Calculated properties

orthorhombic Ti3Pt3Ge2Si (space group Imm2, #44)
functional: r2SCAN
average volume per atom: 17.3 Å³/atom

orthorhombic Au3CuIn (space group Pmmn, #59)
functional: r2SCAN
average volume per atom: 18.4 Å³/atom